According to r²SCAN, hexagonal AuYGe [P6$_{3}$mc] has a solar absorptance α$_{s}$ (opaque) of 46 %, a VLT (10 nm film) of 13 %, a width of the hyperbolic frequency range of 0.00 eV and an average imaginary part of the interband relative permittivity (800–2500 nm) of 13.
According to r²SCAN, orthorhombic CrHfB$_{2}$ [Amm2] has a solar absorptance α$_{s}$ (opaque) of 43 %, a VLT (10 nm film) of 22 %, a width of the hyperbolic frequency range of 0.00 eV and an average imaginary part of the interband relative permittivity (800–2500 nm) of 48.
At the r2SCAN+rVV10 level, trigonal Bi$_{2}$Au$_{2}$SrBa [P$\bar{3}$m1] shows a solar absorptance α$_{s}$ (opaque) of 53 %, a VLT (10 nm film) of 17 %, a width of the hyperbolic frequency range of 0.00 eV and an average imaginary part of the interband relative permittivity (800–2500 nm) of 10.
At the r²SCAN level, tetragonal AlLaCa$_{2}$O [P4/mmm] shows a solar absorptance α$_{s}$ (opaque) of 53 %, a VLT (10 nm film) of 31 %, a width of the hyperbolic frequency range of 0.00 eV and an average imaginary part of the interband relative permittivity (800–2500 nm) of 19.
According to r2SCAN+rVV10, tetragonal Sn$_{5}$Se$_{4}$S [I4/mmm] has a solar absorptance α$_{s}$ (opaque) of 42 %, a VLT (10 nm film) of 10 %, a width of the hyperbolic frequency range of 0.00 eV and an average imaginary part of the interband relative permittivity (800–2500 nm) of 22.
According to r2SCAN+U, orthorhombic Cr$_{2}$MnAsO$_{8}$ [Cmmm] has a solar absorptance α$_{s}$ (opaque) of 80 %, a VLT (10 nm film) of 82 %, a width of the hyperbolic frequency range of 0.00 eV and an average imaginary part of the interband relative permittivity (800–2500 nm) of 3.0.
At the r²SCAN level, cubic BiPtHo [F$\bar{4}$3m] shows a solar absorptance α$_{s}$ (opaque) of 54 %, a VLT (10 nm film) of 21 % and an average imaginary part of the interband relative permittivity (800–2500 nm) of 11.
At the r²SCAN level, orthorhombic CuPS [Pnma] shows a solar absorptance α$_{s}$ (opaque) of 66 %, a VLT (10 nm film) of 48 %, a width of the hyperbolic frequency range of 0.00 eV and an average imaginary part of the interband relative permittivity (800–2500 nm) of 2.2.
According to r²SCAN, CaHgGe [P63mc] has a solar absorptance α$_{s}$ (opaque) of 45 %, a VLT (10 nm film) of 11 %, a width of the hyperbolic frequency range of 0.00 eV and an average imaginary part of the interband relative permittivity (800–2500 nm) of 12.
At the r2SCAN+rVV10 level, Hg3SeS2 [Cmc21] shows a solar absorptance α$_{s}$ (opaque) of 73 %, a VLT (10 nm film) of 61 %, a width of the hyperbolic frequency range of 0.00 eV and an average imaginary part of the interband relative permittivity (800–2500 nm) of 3.3.
According to r²SCAN, trigonal SnGaLa [P3m1] has a solar absorptance α$_{s}$ (opaque) of 47 %, a VLT (10 nm film) of 22 %, a width of the hyperbolic frequency range of 0.00 eV and an average imaginary part of the interband relative permittivity (800–2500 nm) of 33.
At the r²SCAN level, monoclinic NbAs$_{2}$ [C2/m] shows a solar absorptance α$_{s}$ (opaque) of 52 %, a VLT (10 nm film) of 20 %, a width of the hyperbolic frequency range of 0.00 eV and an average imaginary part of the interband relative permittivity (800–2500 nm) of 15.